{"formula": "Si_Pd substitutional defect in amorphous Pd₈₀Si₂₀", "case": "avg. over sites", "xc": "PBEsol on r2SCAN geometries", "remark": "not checked against measurements; a learned potential made the glass; only 2 sites gave a value; sites were chosen for an easy hop of the host's atom", "barrier to jump into a neighbouring Pd vacancy [eV]": 0.51}